Calculated properties

SCAN+rVV10 gives orthorhombic AlCdInO₄ in Imma, orthorhombic an energy relative to the composition-weighted average of CdIn₂O₄ and CdAl₂O₄ in their Fd3̄m forms of 33.81 meV per atom.
sX-LDA gives rhombohedral AlCd₂In₃O₈ in R3̄m, rhombohedral (remark: doubtful: it includes the strain energy of another functional's geometry) an energy relative to the composition-weighted average of CdIn₂O₄ and CdAl₂O₄ in their Fd3̄m forms of 35.97 meV per atom.